When SrAl2(P2O7)2 [P-1] (at 300 K) is calculated with r²SCAN, the κL is 4.2 W/mK, the kL (no isotope scattering) is 4.2 W/mK, the phonon thermal conductivity for a grain size of 100 nm is 3.6 W/mK, the thermal diffusivity α (lattice only) is 1.9 mm²/s, the CV/V is 2.24 MJ/(m³ K) and the mode-heat-capacity-weighted average anharmonic linewidth as a percentage of frequency is 1.5.